Task: estimate the PBEsol result for TiCoNi2Al2 (Cmmm).
Answer: θ_D from elastic constants 496.0 K

Q: What does PET-MAD-S 1.6 (machine-learned potential) give for MgHg2Se3 (Cm)?
A: The θ_D from elastic constants is 161.7 K.

Q: What does EAM (force field) give for Ni5PtAl2 (I4/mmm)?
A: The θ_D from elastic constants is 305.9 K.

Q: What does PET-MAD-S 1.6 (machine-learned potential) give for CaPdGe2 (Cmcm)?
A: The θ_D from elastic constants is 297.6 K.

Q: What does PBEsol give for Cs2Po5 (C2/m)?
A: The θ_D from elastic constants is 98.08 K.

Task: estimate the MACE-MPA-0 (machine-learned potential) result for Ta2NbCo2Mo4 (C2/m).
Answer: θ_D from elastic constants 352.2 K

Task: estimate the PBEsol result for Mg2PbSe2Te (Cmc21).
Answer: θ_D from elastic constants 135.9 K

Task: estimate the PET-OMat-S (machine-learned potential) result for YIr3AlB (P63/mmc).
Answer: θ_D from elastic constants 366.2 K

Q: What does r2SCAN give for Cd2Si2P3As (C2)?
A: The θ_D from elastic constants is 366.9 K.

Q: What does PET-MAD-S 1.6 (machine-learned potential) give for Sc4CS3 (Cmmm)?
A: The θ_D from elastic constants is 593.7 K.

Task: estimate the PBEsol result for HfNi2Cu (I4/mmm).
Answer: θ_D from elastic constants 365.0 K

Task: estimate the HSE06 result for MgCdSc3Ag (I4/mmm).
Answer: θ_D from elastic constants 347.6 K

Q: What does PET-OMAD-S (machine-learned potential) give for MgAgLa4HgSn (Pmmm) (remark: doubtful: it relaxed to a cell whose proportions differ from the given one's by over 8%)?
A: The θ_D from elastic constants is 156.4 K.

Task: estimate the PBEsol result for Ca6SeTe2S3 (C2).
Answer: θ_D from elastic constants 338.1 K

Q: What does optB86b-vdW give for ScAlN2 (P-4m2)?
A: The θ_D from elastic constants is 604.5 K.

Task: estimate the r2SCAN result for Sr2Ni6Sn (C2/m).
Answer: θ_D from elastic constants 253.1 K